Calculated properties

Task: estimate the SevenNet-l3i5 (machine-learned potential) result for orthorhombic SrIr$_{2}$B$_{2}$ (Fddd).
Answer: enthalpy of formation -0.62 eV/atom

Q: What does MS-B86bl give for monoclinic Ir$_{2}$GaGe (P2$_{1}$/c) ((2+2) SL) (remark: doubtful: it includes the strain energy of another functional's geometry)?
A: The enthalpy of formation is -0.31 eV/atom.

Q: What does optB86b-vdW give for tetragonal Ta$_{8}$MnFeP$_{2}$ (P422) ((1+1) SL) (remark: doubtful: it includes the strain energy of another functional's geometry)?
A: The enthalpy of formation is -0.39 eV/atom.

Task: estimate the PET-OMat-S (machine-learned potential) result for orthorhombic Nb$_{4}$Mn$_{3}$Fe (Pmmm).
Answer: enthalpy of formation -0.11 eV/atom